Simulation summary

Crystal & Symmetry & Case & Method & Result \\
\hline
TaNbC$_2$ & #166 & (11$\bar{2}$0) facet, 4.7 Å thick & PBE & density of states within about 0.2 eV of the Fermi level 0.596 states/eV per atom \\
φ-AgIn$_2$ & - & (101) facet, 6.6 Å thick & PBE & work function 3.97 eV \\
Ga$_3$Al$_4$P$_7$ & #160 & - & HSE06+D3(BJ)-ATM & theoretical widest gap near the Fermi level 2.249 eV; theoretical gap between filled and empty levels 2.249 eV \\
Cu$_3$AsSe$_4$ & #121 & Sn incorporated on the As sublattice, site fraction 1/4 & PBE & lattice constant a 5.650 Å; lattice constant c 11.26 Å; mean distance from the doped site to its 4 nearest neighbours 2.605 Å; change in volume per atom 0.967 % \\